[HSE06 ΔSCF on r²SCAN+rVV10 geometries] clean β-Si3N4(0001) surface, surface N atom (bonded to 2 Si, and to Si of the adsorbate; 0.1 Å below the adsorbate-free surface's top heavy atom) beside reacted SiH(NMe2)3 (split into C6H18N3Si (on N and Si) and H (on N)), adsorbate coverage of 0.67 per nm² (remark: its lab check passed, but had no case like this; the surface is metastable, as it has a lower form; other products may be lower): N 1s core-level binding energy (CLBE, from the surface's pre-adsorption vacuum level, aligned to one measured peak) = 403.23 eV, N 1s core-level shift with respect to the substrate line = 0.57 eV